First-principles data

With HSE12s, we obtain for Pt4Au3 (space group R3) (on the lattice of Pt4Cu3) a calculated band gap of 0.0 eV.